First-principles data

According to r2SCAN+rVV10 with HSE06 band edges, a substitutional P impurity at the Si site in stannite Cu2ZnSiTe4 has a charge-state transition level (+/0) referenced to the VBM of 0.40 eV, a charge-state transition level (+/0) under the CBM of 0.63 eV, a charge-state transition level (0/-) referenced to the VBM of 0.80 eV and a charge-state transition level (0/-) under the CBM of 0.23 eV.
According to r2SCAN+U+rVV10, the FeNF2(40-1) surface (space group C2/m) (F termination above Fe) has a calculated band gap at the surface of 2.94 eV.
At the r2SCAN+rVV10 with HSE06 band edges level, a substitutional Al impurity at the Ge site in GeS (germanium(II) sulfide) (space group P2_1/m) (remark: The perfect crystal gains by a distortion that a defect or a carrier set off in another calculation, so it is probably unstable at 0 K, and these numbers are for the undistorted form) shows a charge-state transition level (+/0) referenced to the VBM of 0.11 eV, a charge-state transition level (+/0) under the CBM of 0.36 eV, a charge-state transition level (0/-) referenced to the VBM of 0.17 eV and a charge-state transition level (0/-) under the CBM of 0.29 eV.
According to r2SCAN+rVV10, RuOF2 (space group Pca21) has an E_exf of 18.3 meV Å⁻², an exfoliation energy of 28 meV per atom, an exfoliation energy E_exf referenced to a more stable stacking sequence of 18.8 meV Å⁻² and an ionisation energy of the monolayer of 8.51 eV.
At the r2SCAN+rVV10 level, the ordered Hg0.5Cd0.5Te(31-3) surface (space group Cm) (HgCdTe2 termination above HgCdTe2, from the bulk band edges) shows an ionization potential of 5.2 eV.
According to r²SCAN, a dilute Cu solute in Y2Ir2O7 (space group Fd-3m) (remark: it replaces Y) has a dissolution energy at saturation of 0.44 eV, a volume change of the host lattice of -5.3 Å³ per solute atom and an impurity moment μ_imp of 0.1 Bohr magnetons.
According to r²SCAN, the (010) surface of GaO (space group Imm2) (ending in half a plane of O over Ga) has a tensile surface stress τ averaged over in-plane directions of 1.0 N/m.
According to r²SCAN, the Zr9Mo4B(10-10) surface (space group P6_3/mmc) (2 Zr termination above 2 Zr and B) has an outward displacement of the outermost Zr atoms relative to the slab centre of -0.25 Å.
According to r2SCAN with HSE06 band edges, an O-site vacancy in ordered Hf0.75Zr0.25O2 (space group P-1) (atomic position 2i: 0.43, 0.35, 0.83) (remark: further charges may be stable) has an unpaired electron count at charge +2 of 0.00, an unpaired electron count at charge +1 of 1 and an unpaired electron count at charge 0 of 0.00.
According to r2SCAN with HSE06 band edges, Br on Se's site in zinc-blende ZnSe (space group F-43m) (in the growth that favours it most) has a formation energy with the Fermi level at midgap of 0.18 eV.
According to r2SCAN+rVV10, the YAl3Cl12(10-12) surface (space group P3_112) (Cl termination above Cl and 2 Cl, from the bulk band edges) has an electron affinity (EA) of 3.7 eV.
At the r²SCAN level, the ordered Mg0.25Zn0.75(01-12) surface (space group R-3m) (3 Zn termination above Mg) shows an electron work function of 4.2 eV.